Calculated properties

1. fluorinated alpha-Al2O3(0001), 10.2 F/nm², ligand transfer F* + SiHCl(CH3)2 → H* + SiFCl(CH3)2, which hands H to a top Al atom (originally bonded to 2 O and 2 F), A = 1.37 nm² per surface cell: r²SCAN+rVV10 (remark: not checked against measurements; the starting site has a lower form) adsorption energy before reaction (negative if bound) -0.50 eV, reaction energy (from the separated reactants to the separated products) 0.26 eV, reaction energy (from the separated reactants to the adsorbed products, before desorption) -0.28 eV, desorption energy of the gaseous product 0.54 eV
2. adsorbate-free Ir (111) facet, C atom (bonded to H and 2 C, and to Ir of the surface; C-C 1.48 to 1.51 Å, C-surface Ir 2.10 Å; one of 3 alike) of intact adsorbed RuCp2, surface coverage 0.98 nm⁻²: PBEsol ΔSCF on r²SCAN+rVV10 geometries (remark: not checked against measurements; partly dissociated, with a bond stretched by over 18%; at best metastable, as a reacted form is lower) core-level C 1s binding-energy shift (relative to C bonded to H, 2 C and Ru in gaseous RuCp2, after adding the adsorbate-free surface's work function) -0.76 eV
3. non-crystalline In-Ga oxide of metal composition In:Ga = 1:2, O atom (bonded to 1 In and 2 Ga; 3.02 Å from the defect) at an O vacancy holding one H (charge -1; as H on metal; the missing O was bonded to 3 Ga; nearest metals Ga at 2.0 Å, Ga at 2.0 Å, Ga at 2.6 Å, In at 3.2 Å and Ga at 3.3 Å): HSE06 on r²SCAN geometries (remark: such values missed their lab check; a learned potential made the glass; metals trap two of the electrons, and in HSE06 such forms are almost never as stable as charge +1) quadrupole coupling C_Q of ¹⁷O 5.85 MHz
4. TiF3 adsorbate on the Si/Ti-terminated Ti5Si3(0001) facet: rev-vdW-DF2 (remark: the program warned about an electronic state) zero-point energy change on adsorption 0.03 eV, net Bader charge on the adsorbate -0.67 e, work function change on adsorption (one adsorbate per 1.44 nm²) 0.02 eV, highest harmonic wavenumber of the adsorbate 441 cm-1
5. TaI* → Ta* + I* bond scission on Al-terminated Al3Ta (110) pre-covered with 17.2 Al nm⁻², lateral cell area: 1.4 nm²: optB88-vdW//rev-vdW-DF2 (remark: the same calculation in rev-vdW-DF2 missed its lab check on clean surfaces' barriers; the surface itself rearranges; an adsorbed state may be short-lived; the barrier may be far too high, as the path may not begin at the reactant's lowest pose; only an estimate, as no saddle converged; the top lies below the separated reactants or products) activation barrier from the adsorbed reactant 0.45 eV, reverse activation barrier from the separately adsorbed products -0.28 eV
6. vapor-phase oxidative addition (OA) step W(CO)5 + HBr → WHBr(CO)5: PW6B95-D3(BJ)//ωB97X-D3(BJ) (remark: the same calculation in ωB97M-V missed its lab check on activation energies; part of the path wasn't followed, so the barrier may be higher) transition-state enthalpy at 298 K (relative to the separated reactants, singlet path, step 2 of 2) -53.3 kJ/mol
7. the gas-phase ion-pair formation e⁻ + ZrCl(NMe2) → ZrCl⁻ + NMe2⁺ (rearranged) + e⁻: PBE0-D3(BJ)//ωB97X-D3(BJ) (remark: not checked against measurements; a ground state's spin is unsure) thermochemical threshold energy at 0 K 8.85 eV
8. Pd(111) surface, no adsorbates or surface termination groups, reaction N2H4 → NH2* + NH2* (dissociative adsorption), lateral cell area of 1.05 nm²: r²SCAN+rVV10 (remark: r2SCAN+rVV10's magnetism here may be an artefact) zero-point correction to the activation barrier (from the adsorbed state) -0.16 eV, zero-point correction to the transition-state energy (relative to the separated reactants) -0.10 eV, zero-point correction to the adsorption energy before reaction 0.07 eV, zero-point correction to the reaction energy (from the separated reactants to the product) -0.04 eV
9. Co at the coincidence interface of Ir(111) with N-terminated WC-type TaN(0001), one solute atom per 1.02 nm², matched at 16:13 surface cells, rotated by 13.9°, TaN strained by 2.7% and 2.7%: RPBE (remark: the same calculation in r2SCAN missed its lab check; an idealized interface, with no sites tried inside the TaN; the fracture surfaces are metastable) Rice-Wang change in the work of separation per solute atom (negative if embrittling) (solute on the Ir fracture surface) -1.08 eV
10. conversion 2 BiF5 (solid) → Bi2F10 (gas), chain structure, space group I4/m, 1 formula unit per primitive cell: rev-vdW-DF2 (remark: this method missed its lab check on differences between like compounds; probably too high, as the crystal has no thermal expansion or disorder; the crystal's bond lengths may be wrong, to judge by measurements) sublimation entropy at 298 K and 1 bar 200 J/(mol K)
11. reaction [Cr(H2O)6]³⁺ + C10H12N2O8⁴⁻ = [Cr(C10H12N2O8)]⁻ + 6 H2O in water, ligand, in any protonation state: ethylenediaminetetraacetate: LC-ωPBE-D3(BJ)/SMD//B3LYP-D4 with no outer waters (remark: the same calculation in ωB97M-V/SMD missed its lab check; the method's mean absolute error on like measurements is 10.4 log units) log10 of the binding constant at 25 °C 74.9
12. (101) surface of α-cristobalite SiO2 with 4.9 Q³ silanols/nm², band of the symmetric In-O stretch of OH bonded to In (mixed with the bend of OH bonded to In and Si; one mode per cell) at the reacting site before the step In-O-H* + HfCl4 → In-O-HfCl3* + HCl (earlier: InMe3 binds at O-H and loses Me as CH4, then H2O replaces the grafted group's Me with OH, releasing CH4 (twice)), A_cell = 1.6 nm²: rev-vdW-DF2 (remark: not checked against measurements; less sure, as it couples to atoms that were held) infrared intensity (per cell, field normal to the surface) 6.8 km/mol
13. bare (110)-oriented Mo, band of the rock of CH3 bonded to Al (the lower in wavenumber of 2 such; one mode per cell) at the reacting site after the step AlHMe2 → AlMe2* + H*, A_cell = 1.1 nm²: DFT (PBEsol) (remark: not checked against measurements; the product may have lower forms) infrared intensity (per cell, field normal to the surface) 0.1 km/mol
14. Al(CH3CH(CH2)CH3)Cl* → Al(CH3CH(CH2)CH3)* + Cl* on the Al/Ru-terminated RuAl(110) surface: optB88-vdW//rev-vdW-DF2 (remark: this method puts whole depositions too far uphill) reaction energy (each species adsorbed separately) 0.11 eV
15. beta-Si3N4 (P63/m), Hf on Si's site next to a vacancy of N, on the N site with 3 Si neighbours at a mean 1.73 Å, net spin 1 μB at charge +2 and 0 μB at charge +1: DD-r²SCAN (remark: one charge is never the lowest (negative U); such values missed their lab check) vertical emission energy if radiative (electron capture at charge +2) 4.47 eV, vertical photoionization energy (hole release from charge +2) 2.48 eV
16. amorphous oxide with a metal composition of In:Ga:Zn = 4:1:1, In atom (neighbours O at 2.01, 2.12, 2.12, 2.27 and 2.31 Å; nearest metal Zn at 3.01 Å; 2.61 Å from the defect) at an O vacancy (charge +2; the missing O was bonded to 3 In and 1 Ga; nearest metals Ga at 2.3 Å, In at 2.6 Å, In at 2.6 Å, In at 2.6 Å and Zn at 2.7 Å): LAK on r²SCAN geometries (remark: such values missed their lab check, which had only other elements; a learned potential made the glass; the sign means little, as η is near 1) quadrupole coupling C_Q of ¹¹⁵In -363 MHz, field-gradient asymmetry η 0.94
17. ScAl (Pm-3m), Fe migration by the vacancy mechanism, on Al's site, paired with a vacancy of Al, rich limits set by the pure elements or spontaneous vacancies, ignoring other compounds: PBEsol on r²SCAN geometries (remark: the same calculation in r2SCAN missed its lab check; the whole cell distorts, so it may depend on the cell's size; an upper bound; diffusion in real samples may be far faster) activation energy of diffusion with equilibrium vacancies (Sc-rich) 3.19 eV, activation energy of diffusion with equilibrium vacancies (Al-rich) 4.12 eV
18. pristine AlN (10-10) facet, surface Al atom (bonded to 3 N, and to N of the adsorbate; level with the adsorbate-free surface's top heavy atom; one of 3 alike) beside the adsorbed product of the step Ti(NMe2)4 → Ti(NMe2)3* + NMe2*, surface coverage 1.08 nm⁻²: HSE06 ΔSCF on r²SCAN+rVV10 geometries (remark: its lab check passed, but had no case like this; the product may have lower forms) core-level Al 2p3/2 binding-energy shift (relative to the substrate's own line) 0.39 eV
19. gaseous SnH3Ph, name: trihydrido(phenyl)tin: G0W0@ωB97X-D3(BJ)//ωB97X-D3(BJ) (remark: not checked against measurements) binding energy of occupied level 8 (counted from the highest, with levels of like energy grouped) 15.0 eV, binding energy of occupied level 9 (counted from the highest, with levels of like energy grouped) 15.4 eV, binding energy of occupied level 10 (counted from the highest, with levels of like energy grouped) 16.6 eV, binding energy of occupied level 11 (counted from the highest, with levels of like energy grouped) 17.5 eV, binding energy of occupied level 12 (counted from the highest, with levels of like energy grouped) 19.6 eV, binding energy of occupied level 13 (counted from the highest, with levels of like energy grouped) 23.5 eV
20. wurtzite GaN (No. 186), F_i–Vac_Ga complex, total magnetization (μB): 0 for q = -2, 1 for q = -3: HISS (remark: a lower electronic state was found; one charge is never the lowest (negative U); one vibration describes it poorly; from an extrapolated curve; such barriers missed their lab check, and real ones can be far lower) Marcus capture barrier (electron capture at charge -2) 0.62 eV, Marcus capture barrier (hole capture at charge -3) 0.02 eV
21. gaseous CoCp(CO)(NCMe)⁺, doublet, cation of: (acetonitrile)(carbonyl)(cyclopentadienyl)cobalt: ωB97X-D3(BJ) zero-point energy 3.856 eV
22. paraguanajuatite (Bi2Se3), point defect Pd_Bi: HSE06 hybrid DFT (remark: a charge may not be stable; this method missed its lab check on levels) zero phonon line (electron capture at charge 0) 0.46 eV, relaxation energy (electron capture at charge 0) 0.47 eV, mean phonon energy (electron capture at charge 0) 12 meV, lower bound on the Huang Rhys factor (electron capture at charge 0) 40.2, classical barrier to nonradiative capture (electron capture at charge 0) 0.00 eV
23. rutile (TiO2), point defect Hg_Ti, spin magnetic moments of 0 and 1 μB in charge states 0 and -1, respectively, metastable in charge state 0: DD-r²SCAN (remark: one charge is never the lowest (negative U); depends on the cell's size; the host also self-traps holes; such values missed their lab check) vertical photoionization energy (hole release from charge 0) 1.82 eV
24. Al2O3 on 4H-SiC(0001), O atom (bonded to 3 Al at 1.78 to 1.89 Å; 3.2 Å from the defect's centre; 2.8 Å into the amorphous Al2O3 from the interface at the Si face (0001) of 4H-SiC) at an O vacancy (charge 0; 2.9 Å into the amorphous Al2O3 from the interface at the Si face (0001) of 4H-SiC) in a stack: r²SCAN ΔSCF on HSE06 geometries (remark: atoms' shifts narrowly missed their lab check; one small model of the interface) core-level O 1s binding-energy shift (relative to the same atom without the defect) 0.23 eV
25. Au at the coincidence interface of Cu(111) with Si-terminated 3C-SiC(111), one solute atom per 0.72 nm², matched at 13:9 surface cells, rotated by 13.9°, SiC strained by -1.4% and -1.4%: r2SCAN meta-GGA (remark: not checked against measurements; an idealized interface, with no sites tried inside the SiC) segregation energy from a substitutional site in bulk Cu (negative if bound) (most stable site) -0.40 eV
26. monoclinic (P21/c) HfO2 with N on 3.12% of the anion sites and H on 3.12% of the anion sites, stress-free, Hf32O60N2H2 cell: r²SCAN+rVV10 monoclinic angle 99.6 degrees, volume per cation site 34.32 Å³
27. nitrided SiO2 layer on (11-20)-oriented 4H-SiC, C atom (bonded to 1 H at 1.11 Å and 3 Si at 1.94 to 1.98 Å; bonded to the added H; 3.8 Å into the 4H-SiC from the interface) at interstitial H (charge +1; 4.8 Å into the 4H-SiC from the interface) in a stack: HSE06 hybrid DFT (remark: one small model of the interface) intrinsic-atomic-orbital (IAO) charge of C (ground state) -1.03 e
28. reaction Ru(cymene)(tmm)* → Ru(CH2C(CH)CH2)(cymene)* + H* on Ru(0001) precovered with 7.5 O per nm², 1.59 nm² cell, cymene: p-cymene, tmm: trimethylenemethane: optB88-vdW//rev-vdW-DF2 (remark: the same calculation in rev-vdW-DF2 missed its lab check on clean surfaces' barriers) activation barrier from the adsorbed reactant 0.59 eV
29. one Hf adatom at the triangular-microfaceted B step of the Rh(111) surface: transition-state theory on r²SCAN+rVV10 with PBEsol's prefactor (remark: this method missed its lab check on barriers; the slab's magnetism may be an artefact) rate per path of descending the step by a hop (25 °C) 1.7e-07 s⁻¹, rate per path of descending the step by a hop (100 °C) 0.0011 s⁻¹, rate per path of descending the step by a hop (250 °C) 26 s⁻¹, rate per path of descending the step by a hop (400 °C) 6600 s⁻¹
30. BAs (space group F-43m) doped with O to 1.1×10²¹ cm⁻³ (3.12% substitution of As), neutral dopants in a periodic supercell, undoped r2SCAN lattice parameters, C2v site symmetry, without SOC: HSE06 on r²SCAN geometries (remark: not checked against measurements; another form is close in energy, and other methods may prefer it) theoretical gap between the doped cell's filled and empty bands (at the sampled k-points) 0.515 eV
31. short-circuited W(110)/wurtzite AlN(0001)/W(110) capacitor, 8 cation planes thick, bcc W strained to fit the film, abrupt single-domain model, polarized from bottom to top, with one N vacancy in the layer of cation plane 5 from the bottom, one per 42 Å², neutral cell, planes counted from the interface that the polarization points away from: r²SCAN+rVV10 (remark: not checked against measurements) out-of-plane polar cation-anion offset in cation plane 1 0.54 Å, out-of-plane polar cation-anion offset in cation plane 2 0.54 Å, out-of-plane polar cation-anion offset in cation plane 3 0.54 Å, out-of-plane polar cation-anion offset in cation plane 4 0.54 Å, out-of-plane polar cation-anion offset in cation plane 6 0.65 Å, out-of-plane polar cation-anion offset in cation plane 7 0.65 Å
32. CHCCHCHC* → CHCCH* + CHC* on the N-terminated ε-TaN(10-11) surface: r²SCAN+rVV10//rev-vdW-DF2 (remark: the same calculation in rev-vdW-DF2 missed its lab check; the barrier may be far too high, as the path may not begin at the reactant's lowest pose) activation barrier from the adsorbed reactant 1.05 eV